Calculated properties

1. ordered Hf0.5Ti0.5Ge (space group Amm2, #38): optB86b-vdW volume 17 Å3/atom